BaCu$_{4}$TiO(PO$_{4}$)$_{4}$ (#90) (at T = 300 K) was studied in DFT-r2SCAN, where its lattice thermal conductivity equals 2.7 W/(m K), its isotopically pure lattice thermal conductivity equals 2.7 W/(m K), its lattice thermal conductivity in 100 nm grains equals 2.2 W/(m K), its lattice thermal diffusivity equals 1.2 mm²/s, its isochoric heat capacity equals 2.29 MJ/(m³ K) and its heat capacity weighted anharmonic linewidth percent of frequency equals 1.5.
Within DFT-r2SCAN, Hf$_{2}$RuPdSb$_{2}$ (#122) (at T = 300 K) is found to have a lattice thermal conductivity of 12 W/(m K), an isotopically pure lattice thermal conductivity of 12 W/(m K), a lattice thermal conductivity in 100 nm grains of 6.7 W/(m K), a lattice thermal diffusivity of 6.3 mm²/s, an isochoric heat capacity of 1.90 MJ/(m³ K) and a heat capacity weighted anharmonic linewidth percent of frequency of 0.51.
Within r2SCAN+U, gamma-CoV$_{2}$O$_{6}$ (at T = 600 K) is found to have a lattice thermal conductivity of 2.7 W/(m K), an isotopically pure lattice thermal conductivity of 2.7 W/(m K), a lattice thermal conductivity in 100 nm grains of 2.4 W/(m K), a lattice thermal diffusivity of 0.80 mm²/s, an isochoric heat capacity of 3.39 MJ/(m³ K) and a heat capacity weighted anharmonic linewidth percent of frequency of 4.3.
Within DFT-r2SCAN, rock-salt HfC (Fm-3m) (at 600 K) (remark: metallic, and in good metals electrons carry most of the heat; by r2SCAN, their part is 56 W/(m K) at 300 K; the lattice part leaves out scattering by electrons, so may be too high) is found to have a lattice thermal conductivity of 30 W/(m K), an isotopically pure lattice thermal conductivity of 31 W/(m K), a lattice thermal conductivity in 100 nm grains of 20 W/(m K), a lattice thermal diffusivity of 9.7 mm²/s, an isochoric heat capacity of 3.06 MJ/(m³ K) and a heat capacity weighted anharmonic linewidth percent of frequency of 1.5.